Formula	Case	Theory	Remark	Defect-induced increase in the s-electron population of the atom's sphere
gallium zinc oxide (amorphous, 5 Ga per 1 Zn)	Zn atom (with a share of the trapped electrons; neighbours O at 1.96, 2.01 and 2.04 Å; nearest metal Ga at 2.54 Å; 2.29 Å from the defect) at interstitial H (charge -1; as a hydroxyl; nearest metals Zn at 2.3 Å, Ga at 2.3 Å, Ga at 2.4 Å, Ga at 2.7 Å and Ga at 3.0 Å)	DFT (r2SCAN)	a learned potential made the glass; metals trap two of the electrons; includes a lasting rearrangement of the glass	0.06